First-principles data

When Be on Si's site in NbSi2 (P6222) is calculated with r2SCAN meta-GGA (remark: not checked against measurements), the solution energy of Be relative to bulk Be and bulk Si is 0.77 eV.

When V on Mo's site in Mo2C (Pbcn) (rich limits set by the pure elements or spontaneous vacancies, ignoring other compounds) is calculated with PBEsol on r2SCAN geometries (remark: not checked against measurements), the solution energy of V under Mo-rich conditions, relative to bulk V is -0.64 eV and the solution energy of V under C-rich conditions, relative to bulk V is -0.94 eV.

We ran RPBE on r2SCAN geometries on a Re interstitial defect in Ti₂AlC (P6₃/mmc) (remark: not checked against measurements) and found that its heat of solution of Re from bulk rhenium is 1.74 eV.

When an extra Hf atom in amorphous Ti38B25N37 (relaxed from the largest voids, mean over sites) is calculated with RPBE on r2SCAN geometries (remark: not checked against measurements; a learned potential made the glass), the insertion energy relative to bulk Hf is -1.06 eV.

When Re on Si's site in TiSi2 (Cmcm) (the lowest of the inequivalent sites) is calculated with optB86b-vdW on r2SCAN geometries (remark: not checked against measurements), the solution energy of Re relative to bulk Re and bulk Si is 1.34 eV.

When a Zn interstitial defect in dinickel silicide (Ni₂Si) (Pnma) is calculated with r2SCAN meta-GGA (remark: not checked against measurements; it pushes an atom of Si off its site), the heat of solution of Zn from bulk zinc is 3.81 eV.

We ran r2SCAN meta-GGA on La on the Ta site in Ta₄N₅ (I4/m) (chemical-potential range limited by precipitation of the pure elements or by vacancies forming spontaneously, without other compounds as competing phases) (remark: not checked against measurements) and found that its solution energy of La under Ta-rich conditions, relative to bulk La is 2.47 eV and its solution energy of La under N-rich conditions, relative to bulk La is 0.51 eV.

When Be interstitial in a-Ti₄₇N₃₃O₂₀ (atom relaxed after insertion at the largest voids, unweighted mean over sites) is calculated with RPBE on r2SCAN geometries (remark: not checked against measurements; a learned potential made the glass; the glass settled further at some sites), the insertion energy relative to bulk Be is 0.00 eV.

We ran PBEsol on rescaled r2SCAN geometries on B bound to the N vacancy in tantalum(III) nitride (TaN) (P6̄2m) (B–Ta coordination number 5, E_f(V_N) included, reference states: rhombohedral α-B and elemental N) (remark: not checked against measurements) and found that its energy of solution ΔE_sol (ZPE not included) is 2.45 eV.

We ran HSE06 on r2SCAN geometries on Ni interstitial in a-Al₂SiO₅ (net charge -1, Fermi energy at midgap, cell average over ground-state sites) (remark: not checked against measurements; a learned potential made the glass) and found that its solution energy relative to an isolated Ni atom is 0.03 eV.

When N bound to the W vacancy in tungsten silicide (WSi₂) (I4/mmm) (N coordination: 4 Si, incl. E_f(V_W) vs. elemental W, N source: N₂ gas) is calculated with RPBE on rescaled r2SCAN geometries (remark: not checked against measurements; vacancy energies converge slowly with the cell's size in this crystal), the energy of solution ΔE_sol (ZPE not included) is 3.88 eV and the E_sol incl. r2SCAN ZPE is 3.91 eV.

We ran RPBE on r2SCAN geometries on Bi on the Zr site in zirconium disilicide (ZrSi₂) (Cmcm) (remark: not checked against measurements) and found that its solution energy of Bi relative to bulk Bi and bulk Zr is 5.45 eV.